First-principles data

tetragonal Ra2TeH2(101) (space group I4/mmm), film thickness 12.7 Å by HSEsol → theoretical band gap 2.3 eV
tetragonal LaSc2Ni (space group P4/mmm) by AM05 → electronic DOS in a window of about ±0.4 eV centered on the Fermi energy 1.205 states/eV per atom
rhombohedral NiB4 (space group R-3m) by DFT-LDA → electronic DOS in a window of about ±0.2 eV centered on the Fermi energy 0.178 states/eV per atom
SrS3 (space group Aea2), (010) surface, 12.1 Å film by HISS → theoretical min. direct gap 2.710 eV
rhombohedral ScZr3Ru4(10-10) (space group R-3m), film thickness 6.6 Å by r2SCAN+SOC → electronic DOS in a window of about ±0.2 eV centered on the Fermi energy 0.723 states/eV per atom
MgZn4Se4Te (space group Imm2) by r2SCAN meta-GGA → theoretical band gap 1.7 eV
tetragonal VAgAl2 (space group P4/mmm), neutral antisite aluminum on the silver sublattice, supercell size: 32 atoms, reference: pure elements by OFR2 (remark: doubtful: it includes the strain energy of another functional's geometry) → formation enthalpy 0.8 eV
hexagonal Mg2Ni3In (space group P63/mmc), neutral antisite magnesium on the indium sublattice, 36-atom supercell by HISS → electronic DOS in a window of about ±0.4 eV centered on the Fermi energy 0.372 states/eV per atom
Cd3O2S (space group Cc), (010) surface, 17.0 Å film by r2SCAN meta-GGA → ionization potential (IP) 6.2 eV
Nb5Si3 (space group P63/mcm), Mn substituting for Si, 1 in 12 by OFR2 (remark: doubtful: it includes the strain energy of another functional's geometry) → substitution energy E_sub 1.9 eV
tetragonal ZrPt2Si2 (space group P4/nmm), neutral antisite zirconium on the platinum sublattice (5-fold site), supercell size: 40 atoms, reference: pure elements by MACE-MPA-0 (machine-learned potential) (remark: doubtful) → formation enthalpy 2.5 eV
tetragonal BeGeSb2 (space group I-42d) by HSE06 hybrid DFT → theoretical min. direct gap 0.950 eV, harmonic average of the effective mass of holes over crystal directions 0.153 mₑ
IrPd2Sn4 (space group R-3m), (10-11) surface, 10.8 Å film by r2SCAN meta-GGA → surface energy 0.9 J m-2
rhombohedral Rh2Ni3 (space group R-3m) by DFT (PBEsol) → electronic DOS in a window of about ±0.2 eV centered on the Fermi energy 1.634 states/eV per atom, spin polarization P close to the Fermi level -31.12 %, G_VRH 121.8 GPa, Young's modulus (Voigt–Reuss–Hill average) 312.6 GPa, elastic modulus C11 442.5 GPa, elastic modulus C12 166.5 GPa
tetragonal Ca2Ni4AlSi3 (space group P-4m2), neutral interstitial hydrogen atom, 30-atom supercell by HSE06 hybrid DFT → electronic DOS in a window of about ±0.4 eV centered on the Fermi energy 0.424 states/eV per atom
tetragonal CrPd9Ag2 (space group P4/mmm), substitutional titanium impurity at the chromium site, 1 out of 4 by BEEF-vdW (remark: not the ground state; doubtful) → total magnetic moment per cell 8.739 μB
Al5P4Sb (space group I-4) by HSE06 hybrid DFT → theoretical band gap 2.0 eV
rock-salt YBi (space group Fm-3m) by DFT (PBEsol) → G_VRH 34.18 GPa, Young's modulus (Voigt–Reuss–Hill average) 86.07 GPa, elastic modulus C11 146.7 GPa, elastic modulus C12 15.97 GPa, elastic modulus C44 21.46 GPa, Voigt-Reuss-Hill Poisson ratio ν_VRH 0.259
In3Ga2PSb4 (space group Imm2) by HSE06 hybrid DFT (remark: doubtful: it includes the strain energy of another functional's geometry) → E_form -0.2 eV per atom
AlB2-type NbB2 (space group P6/mmm), Te substituting for B, 1 in 16 by DFT (PBEsol) → electronic DOS in a window of about ±0.4 eV centered on the Fermi energy 0.408 states/eV per atom
rhombohedral Sc2Te3(11-20) (space group R-3), film thickness 10.6 Å by DFT (PBEsol) → theoretical band gap 0.4 eV
orthorhombic Ru7IrSi8 (space group Fmmm) by DFT (PBEsol) (remark: doubtful) → electronic DOS in a window of about ±0.4 eV centered on the Fermi energy 0.355 states/eV per atom
trigonal CsNa4LiBi2 (space group P3m1) by DFT (PBEsol) → V/N 35 Å³/atom
rock-salt SrS (space group Fm-3m), neutral strontium vacancy, sulfur-rich, 32 atoms/cell by r2SCAN+D3(BJ)-ATM → formation enthalpy 3.3 eV
tetragonal Nb3WMo4 (space group P4/mmm) by HSE06 hybrid DFT → electronic DOS in a window of about ±0.4 eV centered on the Fermi energy 0.468 states/eV per atom
MgHfZn2 (space group Fm-3m), (110) surface, 6.9 Å film by DFT (PBEsol) → surface energy 1.4 J m-2
rhombohedral Sc4Ru2GaSn (space group R-3m) by mBEEF → electronic DOS in a window of about ±0.4 eV centered on the Fermi energy 0.492 states/eV per atom
Ru2PtAl3 (space group P4/mmm) by SCAN+rVV10 → electronic DOS in a window of about ±0.2 eV centered on the Fermi energy 0.433 states/eV per atom
tetragonal Pt3In (space group I4/mmm) by DFT-LDA → theoretical band gap 0.0 eV; vs measured: Pt3In (Cu3Au type, Pm-3m): band gap 0 eV (a metal, no gap)
tetragonal SrPdZnGe2(100) (space group I-4m2), film thickness 8.5 Å by MACE-MPA-0 (machine-learned potential) → surface energy 0.8 J m-2
orthorhombic Au6Ag2Ge (space group Cmmm) by HISS → electronic DOS in a window of about ±0.2 eV centered on the Fermi energy 0.249 states/eV per atom
monoclinic V6Pd3Ni2Ag (space group C2/m) by MACE-MPA-0 (machine-learned potential) → aggregate shear-wave velocity V_S 2.979 km/s, Debye temperature from elastic constants 415.0 K